Calculated properties

## rhombohedral SrPbSe2 (R-3m, no. 166), keeping the CaPbSe2 lattice
MACE-MPA-0 (machine-learned potential) results
K0: 61 GPa

## LaPd3B (Pm-3m)
DFT-PBE results
DOS near EF (about ±0.2 eV): 0.876 states/eV per atom